When ordered Sn0.5Si0.25Ge0.25 (space group #44) is calculated with PET-OMat-S (machine-learned potential), the V/N is 28.9 A^3/atom.